At the r2SCAN+rVV10 level, the etch step (*Si)2(*SiH)SiH + F2(g) → (*Si)2SiHF + *SiHF (F2 breaking the Si-Si dimer bond) on (2×1) Si(100) with H on every dimer atom, one each (1.18 nm² slab cell) shows a reaction ZPE change, ΔZPE_rxn (product minus separated reactants) of 0.09 eV.